Calculated properties

Gold incorporated on the copper sublattice (AuCu) in Cu4 Nb1 Pt1 (#216) (1 in 16) was studied in r²SCAN, where its lattice constant a equals 6.810 Å, its mean distance from the doped site to its 6 nearest neighbours equals 2.487 Å and its change in volume per atom equals 2.420 %.